Simulation summary

| Crystal | Space group | Case | measured | Theory | Electron affinity [eV] |
|---|---|---|---|---|---|
| chalcopyrite cadmium germanium phosphide | #122 | (110) facet, 4.0-Å-thick slab | CdGeP2 (chalcopyrite, I-42d): electron affinity = 3.98 eV | r2SCAN | 4.4 |